DFT results

With DFT-r2SCAN, we obtain for Zr3RhCu2Al3 in P-62m a formation enthalpy of -0.65 eV per atom.

With DFT-r2SCAN, we obtain for Sr3CaNi4C4 in I-42m a formation enthalpy of 0.01 eV per atom.

Calculations on Sr2CdO3 in P-3m1 with LAK yield a formation enthalpy of -2.47 eV per atom.

With DFT-HSE06, we obtain for Ti2Ge in I4/mcm (remark: doubtful: it includes the strain energy of another functional's geometry) a formation enthalpy of -0.63 eV per atom.

Calculations on TaP in I41md with RPA@r²SCAN yield a formation enthalpy of -1.02 eV per atom.

With DFT-r2SCAN, we obtain for MgAs2 in Pna21 a formation enthalpy of -0.40 eV per atom.

Calculations on Lu2AlSi2 in Immm with PET-OMat-S (machine-learned potential) yield a formation enthalpy of -0.68 eV per atom.

With r²SCAN-L, we obtain for HfMoC in Fmmm a formation enthalpy of -0.05 eV per atom.